Computed values

TaZr2TiO8 [C2/m, no. 12] by GGA-PBEsol -> magnetic moment 0.08 μB per atom
BaSrFeBiO6 [F-43m, no. 216] by r²SCAN -> magnetic moment 0.30 μB per atom
Cs2RbNi2F9 [P63/mmc] by PBE+U -> magnetic moment 0.43 μB per atom
La2ScV [Pmm2, no. 25] by LDA -> magnetic moment 0.51 μB per atom
BaSr2Mn6O12 [P3, no. 143] by r²SCAN -> magnetic moment 1.14 μB per atom
Ba2SbVO6 [P4/mmm], spins ferromagnetic by HSE -> magnetic moment 0.18 μB per atom
Ca2FeO3Cl, free-standing 2D crystal, in-plane ε_xx = ε_yy = -2% by GGA-PBE -> magnetic moment 0.59 μB per atom
MnFeAl4O8 [I-4m2, no. 119] by r²SCAN -> magnetic moment 0.07 μB per atom
Co2IrAl [Immm, no. 71] by GGA-PBE -> magnetic moment 0.89 μB per atom
C14 Laves phase ThMn2 [P63/mmc], +3% shear strain between [0001] and [1-100] by GGA-PBEsol -> magnetic moment 0.92 μB per atom
Li2NiAlO4 [C2/m, no. 12], under biaxial strain of +3% in the (001) plane by GGA-PBEsol -> magnetic moment 0.12 μB per atom
MnRh2Ge [Fm-3m], on the lattice of MnCo2Ge by GGA-PBE -> magnetic moment 1.11 μB per atom; vs lab value: unstrained MnRh2Ge (L2_1, Fm-3m): saturation moment per atom 1.07 μB
Ru3Co2Ni3 [P-4m2], on the lattice of Fe3Co2Ni3 by GGA-PBE -> magnetic moment 0.32 μB per atom
VMoSi4 [P2, no. 3] by GGA-PBE -> magnetic moment 0.00 μB per atom
FePd2Pt [Pmmm, no. 47], uniaxially strained by +1.6% along [010], zero transverse strain by GGA-PBEsol -> magnetic moment 1.00 μB per atom
Cu6FeGeS8 [F-43m, no. 216] by GGA-PBEsol -> magnetic moment 0.16 μB per atom
KFe2As2 [I4/mmm, no. 139], uniaxial strain ε = -1% along [100] by r²SCAN -> magnetic moment 0.48 μB per atom
VPtSi [F-43m, no. 216] by WC -> magnetic moment 0.33 μB per atom
HoAs [Fm-3m], +3% biaxial strain in the (110) plane by GGA-PBEsol (remark: not the ground state; doubtful: the cells may be in different spin or electronic states, so their differences needn't come from the stated change) -> magnetic moment 1.92 μB per atom
Sr2FeTaO6 [P4/mmm, no. 123] by GGA-PBEsol -> magnetic moment 0.36 μB per atom
Cs2InTiH6 [Fm-3m, no. 225] by r²SCAN -> magnetic moment 0.10 μB per atom
Fe3CoNi8 [P2/m, no. 10], under biaxial strain of -1.5% in the (010) plane by LDA -> magnetic moment 1.19 μB per atom
Pd3Fe [Pm-3m, no. 221], constrained to the Ni3Fe lattice by GGA-PBE -> magnetic moment 0.97 μB per atom; vs lab value: unstrained Pd3Fe (phase not stated): saturation moment per atom 1.09 μB (atomically ordered, extrapolated to 0 K and infinite field, magnetic induction)
Fe3Co2Ni [P4/mmm, no. 123] by GGA-PBE -> magnetic moment 2.10 μB per atom
RbKCo2F8 [Pmmn, no. 59] by r²SCAN -> magnetic moment 0.00 μB per atom
RhCo4Ni [P3m1] by GGA-PBEsol -> magnetic moment 1.28 μB per atom
KCuVO3 [C2/c, no. 15] by r²SCAN -> magnetic moment 0.17 μB per atom
Mn3Rh2O8 [Cmce] by r²SCAN -> magnetic moment 0.85 μB per atom
RuCuCo [Imm2] by r²SCAN -> magnetic moment 0.97 μB per atom
Ca2CuNiO6 [P4/mmm, no. 123] by GGA-PBE -> magnetic moment 0.11 μB per atom
HfCo5NiGe6 [Cmm2, no. 35], at p = 5 GPa by vdW-DF-cx -> magnetic moment 0.00 μB per atom
nickel metavanadate [P-1, no. 2], uniaxial strain ε = +2% along [001] by PBEsol0 -> magnetic moment 0.22 μB per atom